| compound | case | method | remark | polar displacement of the cations relative to the anions in the film's middle (in-plane magnitude) [Å] | polar displacement of the cations relative to the anions in the film's middle (out-of-plane magnitude) [Å] |
|---|---|---|---|---|---|
| freestanding (010)-oriented monoclinic HfO$_{2}$ (P21/c) thin film with a thickness of 6 cation layers | clean surface, 2×1 supercell | r2SCAN+rVV10 | not checked against measurements | 0.057 | 0.000 |
| Pbcn ZrO$_{2}$ (011) slab in vacuum (5 cation layers) | hkl relative to a 5.0 Å × 5.6 Å × 5.2 Å cell, unpassivated | r2SCAN+rVV10 | not checked against measurements; the Pbcn crystal isn't quite a minimum; it may have no barrier to the lower form; only metastable | 0.052 | 0.000 |
| Pbcn Hf$_{0.5}$Zr$_{0.5}$O$_{2}$ (011) slab in vacuum (3 cation layers) | indices in the a, b, c = 4.9, 5.7, 5.2 Å setting, Hf/Zr alternating plane by plane, adsorbate-free | r2SCAN+rVV10 | not checked against measurements; it may have no barrier to the lower form; only metastable | 0.101 | 0.009 |